{"formula": "low-density non-crystalline InGaZnO4 (mass density 4.75 g/cm³)", "case": "O atom (bonded to 1 In, 1 Ga and 1 Zn; 3.80 Å from the defect) at interstitial H (charge -1; as a hydroxyl; nearest metals Ga at 2.4 Å, In at 2.5 Å, In at 2.6 Å, In at 2.8 Å and Ga at 3.0 Å)", "xc": "r2SCAN", "remark": "such values missed their lab check; a learned potential made the glass; it may ionize in a larger cell; metals trap two of the electrons, and in HSE06 such forms are almost never as stable as charge +1", "¹⁷O quadrupolar coupling constant C_Q [MHz]": 4.55, "ηQ": 0.61}
{"formula": "amorphous In-Ga-Zn oxide (In:Ga:Zn = 2:1:1)", "case": "Ga atom (neighbours O at 1.85, 1.89, 1.92, 1.95 and 2.28 Å; nearest metal Zn at 3.05 Å), defect-free, quenched sample 4", "xc": "LAK ΔSCF on r²SCAN geometries", "remark": "not checked against measurements; a learned potential made the glass", "ΔEB(Ga 2p) with respect to the pristine-film Ga average [eV]": 0.22}
{"formula": "CH2C(ads) → CH2(ads) + C(ads) on Cu(111)", "xc": "rev-vdW-DF2", "C–C distance at the transition state (breaking bond) [Å]": 2.38, "imaginary frequency of the transition state (magnitude, rigid slab) [cm^-1]": 22, "transition-state net Bader charge of the adsorbate [e]": -0.91, "ΔZPE‡ (forward) [eV]": -0.08}
{"formula": "interstitial H in amorphous In-Ga-Zn-O with an In:Ga:Zn atomic ratio of 2:1:3", "xc": "r2SCAN", "remark": "a learned potential made the glass; not checked against measurements; some of its traps are shallow in r2SCAN, and may ionise in a larger cell", "SD over sites of E(OH beside 2 trapped e⁻) − E(hydride) at q = -1 [eV]": 0.44}